Simulation summary

crystal, symmetry, functional, remark, formation energy [eV/atom], experimental value
KMgBiH6, P3m1, r2SCAN, -, 0.09, -
cubic RuCrCoSi, #216, MACE-MPA-0 (machine-learned potential), -, -0.32, -
LaIrGe3, I4mm, PET-MAD-S 1.6 (machine-learned potential), -, -0.76, -
monoclinic CoPtGeSi, #6, MACE-MPA-0 (machine-learned potential), -, -0.50, -
rhombohedral ordered In₀.₅Ga₀.₅As₀.₂₅Sb₀.₇₅, #160, PBEsol, doubtful: it includes the strain energy of another functional's geometry, -0.07, -
AlB2-type titanium diboride, -, r2SCAN, -, -1.11, formation enthalpy -323.8 kJ/mol (298 K)
orthorhombic ordered Zr₀.₂₅Hf₀.₅Ti₀.₂₅S₂, #21, MACE-MPA-0 (machine-learned potential), -, -1.36, -
PbMgSe2, P3m1, rSCAN, doubtful: it includes the strain energy of another functional's geometry, -0.92, -
Mn3Ni5, Im-3m, PBEsol, -, 0.03, -
Zr3TiSiAl3, Pm, PET-OMat-S (machine-learned potential), -, -0.45, -
orthorhombic Pb₂ZrSnO₆, #25, PBE, -, -1.94, -
tetragonal ScPb₂NbO₆, #123, revPBE, doubtful: it includes the strain energy of another functional's geometry, -2.27, -
tetragonal ZnInAl, #99, r2SCAN, doubtful: it includes the strain energy of another functional's geometry, 0.14, -
trigonal ZrTi₂SSe₅, #156, LDA, doubtful: it includes the strain energy of another functional's geometry, -1.26, -
monoclinic ordered AlAs₀.₂₅Sb₀.₅P₀.₂₅, #6, PBEsol, doubtful: it includes the strain energy of another functional's geometry, -0.26, -
Ni3Cd3AlAs, Pmm2, SevenNet-0 (machine-learned potential), -, -0.04, -
hexagonal Ta₃Te₄, #176, MACE-MPA-0 (machine-learned potential), -, -0.29, -
cubic mercuric sulfate (HgSO₄), #216, MACE-MPA-0 (machine-learned potential), -, -1.06, HgSO4 (Pmn21): formation enthalpy -166.6 kcal/mol (291 K)
orthorhombic Si₃Ge₂Sn, #44, PBE, doubtful: it includes the strain energy of another functional's geometry, 0.09, -
Mg4InNbO8, I-4, SevenNet-l3i5 (machine-learned potential), -, -2.35, -
tetragonal YZnTlC₂, #115, SevenNet-0 (machine-learned potential), -, 0.75, -
cubic ordered Rb₀.₅K₀.₅CdF₃, #225, SevenNet-l3i5 (machine-learned potential), -, -2.49, -
hexagonal BaZnGeSb₂, #187, LDA, -, -0.23, -
Ge2As2O5, P-3m1, rev-vdW-DF2, -, -0.82, -